A neutral Se vacancy (VSe) in a sheet of Ge1 Mn1 P2 Se6 (30-atom supercell) was studied in DFT-PBE (remark: doubtful), where its E_vac − E_CBM equals 4.59 eV. As2 Ga3 P1(010) surface (#44) (film thickness 17.8 Å) was studied in PBE+D3, where its E_vac − E_CBM equals 3.99 eV. Within SCAN, ordered Mg0.8Zn0.2O(100) surface (#12) (film thickness 8.6 Å) is found to have an E_vac − E_CBM of 4.10 eV. CuPt-ordered Ga0.5Al0.5As(11-20) surface (film thickness 6.0 Å) was studied in DFT-PBE, where its E_vac − E_CBM equals 4.90 eV.